DFT results

With PBEsol, we obtain for a (110)-oriented surface of cobalt in Fm-3m, #225 (9.8 Å film) a surface energy γ of 2.89 J/m2. As measured, Co (Fm-3m) has a mean surface energy of 1.95 J/m² (solid at melting point).

With PBE, we obtain for a (11-20)-oriented surface of WC-type zirconium monotelluride (15.2 Å film) a surface energy γ of 1.04 J/m2.